First-principles data

When a Ga atom (bonded to 4 O; 3.35 Å from the defect) at interstitial H (charge +1; as a hydroxyl; nearest metals Ga at 2.4 Å, Zn at 2.5 Å, Zn at 2.7 Å, Zn at 2.7 Å and Zn at 3.2 Å) in a-InGaZnO4 at a low density of 4.75 g/cm³ is calculated with DFT (r2SCAN) (remark: not checked against measurements; a learned potential made the glass; without the cell's charged background, about 0.2 eV higher per unit of positive charge; with the core hole its sign may differ), the initial-state Ga 1s binding-energy shift (relative to its element's mean in the defect-free film) is 0.09 eV and the initial-state Ga 1s binding-energy shift (relative to the same atom without the defect) is 0.21 eV.
When a Ga atom (bonded to 5 O; 3.58 Å from the defect) at interstitial H (charge -1; as a hydroxyl; nearest metals Ga at 2.3 Å, Ga at 2.5 Å, Ga at 2.6 Å, Ga at 2.9 Å and Ga at 3.2 Å) in glassy Ga2O3 is calculated with DFT (r2SCAN) (remark: not checked against measurements; a learned potential made the glass; metals trap two of the electrons, and in HSE06 such forms are almost never as stable as charge +1; includes a lasting rearrangement of the glass; without the cell's charged background, about 0.2 eV higher per unit of positive charge; with the core hole its sign may differ), the initial-state Ga 1s binding-energy shift (relative to its element's mean in the defect-free film) is -0.37 eV and the initial-state Ga 1s binding-energy shift (relative to the same atom without the defect) is -0.59 eV.
When a Ga atom (bonded to 5 O; 3.83 Å from the defect) at interstitial H (charge -1; as H on metal; nearest metals Zn at 1.7 Å, Zn at 1.7 Å, Zn at 2.4 Å, Zn at 3.1 Å and In at 3.1 Å) in In-Ga-Zn oxide (amorphous, 1:3:2 metal atomic ratio) is calculated with DFT (r2SCAN) (remark: not checked against measurements; a learned potential made the glass; usually not the lowest form at this charge; without the cell's charged background, about 0.2 eV higher per unit of positive charge; with the core hole its sign may differ), the initial-state Ga 1s binding-energy shift (relative to its element's mean in the defect-free film) is -0.15 eV and the initial-state Ga 1s binding-energy shift (relative to the same atom without the defect) is -0.12 eV.